| Compound | Space group | Case | Functional | Remark | Substitution energy [eV] |
|---|---|---|---|---|---|
| L12 Pt<sub>3</sub>Sn | Pm-3m, cubic | Li<sub>Sn</sub>, on 1 of 8 sublattice sites | LDA | doubtful: it includes the strain energy of another functional's geometry | -0.11 |
| ZrI2Cl | Ama2 | Hf substituting for Zr, 1 in 8 | rVV10 | - | 0.38 |
| A15 triniobium tin | Pm-3n, cubic | Pt<sub>Nb</sub>, on 1 of 24 sublattice sites | HSE06 | - | -1.50 |
| MgAg2GaF7 | Imma | O substituting for F (next to 1 Ga), 1 in 28 | SevenNet-0 (machine-learned potential) | - | 2.18 |
| SrYAgSe3 | Cmcm | P substituting for Se (5-fold site), 1 in 18 | AM05 | doubtful: it includes the strain energy of another functional's geometry | 2.27 |
| Ca<sub>3</sub>YAl<sub>8</sub> | P3m1, trigonal | Si<sub>Al</sub> (site 3 of 4), on 1 of 24 sublattice sites | PBEsol | - | -0.14 |
| TaSiTe | P4/nmm, tetragonal | Se<sub>Te</sub>, on 1 of 8 sublattice sites | LDA | doubtful: it includes the strain energy of another functional's geometry | -0.56 |
| Sc<sub>2</sub>Pt<sub>2</sub>Ga | Immm, orthorhombic | Ge<sub>Ga</sub>, on 1 of 6 sublattice sites | HSE06 | - | 0.31 |